First-principles data

Crystal	Space group	Case	Functional	Remark	Surface energy [J/m²]
BaRhCu2(11-20)	R3m	6.4 Å thick	r2SCAN+SOC	doubtful: it includes the strain energy of another functional's geometry	1.03
LaNi2Si2(100)	P4/nmm	6.1 Å thick	r2SCAN+rVV10	doubtful: it includes the strain energy of another functional's geometry	1.68
Ag2CdSiS3Te(010)	Cm	3.9 Å thick	r2SCAN	-	0.39
BeHgZn3Te5(100)	Imm2	8.5 Å thick	r2SCAN	-	0.28
Pt5Ag4(100)	I4/mmm	8.5 Å thick	HSE06	doubtful: it includes the strain energy of another functional's geometry	1.67
Ag2Se(010)	Pnma	4.8 Å thick	PBEsol	-	0.38
Sc3Cu	Immm	(010) surface, 7.1 Å film	HSE06	doubtful: it includes the strain energy of another functional's geometry	1.19
Ca3Sn(10-11)	P6_3/m	12.4 Å thick	PBEsol+D3(BJ)	doubtful: it includes the strain energy of another functional's geometry	1.10
Y3RuNi2(101)	P4/mmm	12.7 Å thick	LDA	doubtful: it includes the strain energy of another functional's geometry	2.01
Ag2SnTe3(010)	Fdd2	13.5 Å thick	PET-OMat-S (machine-learned potential)	-	0.25
PtNi2Si3(11-20)	R3m	7.4 Å thick	r2SCAN+rVV10	doubtful: it includes the strain energy of another functional's geometry	1.80
Ti2MoPd	Fm-3m	(110) surface, 11.0 Å film	HSE06	doubtful: it includes the strain energy of another functional's geometry	2.43
Tb2Mo3Si4(010)	P2_1/c	13.7 Å thick	PBEsol	-	2.28
MgLa2O4(110)	Cmce	10.0 Å thick	HSE06	-	1.27
RbK2SnSb3	Cm	(010) surface, 10.8 Å film	LDA	doubtful: it includes the strain energy of another functional's geometry	0.41
CsClF6	R-3	(11-20) surface, 15.8 Å film	PBEsol	-	0.05
BaSr2Zn(110)	P4mm	11.4 Å thick	r2SCAN	-	0.43
Ta5Cu(110)	C2/m	9.6 Å thick	PBEsol	-	2.90
ZrPt6Zn5(010)	Cmmm	18.0 Å thick	HSE06	doubtful: it includes the strain energy of another functional's geometry	1.72
CaPt4Ge2	P42/mnm	(001) surface, 5.9 Å film	PBEsol	-	1.53
Ta4Ru(110)	I4/m	15.3 Å thick	r2SCAN+D3(BJ)-ATM	-	3.63
FePd3Cu(100)	Cmcm	5.8 Å thick	LDA	doubtful: it includes the strain energy of another functional's geometry	2.31
Sr2SiO4(010)	Fddd	5.1 Å thick	r2SCAN+D3(BJ)-ATM	-	0.82
MgTl2Cl4(100)	C2/m	11.6 Å thick	r2SCAN	-	0.13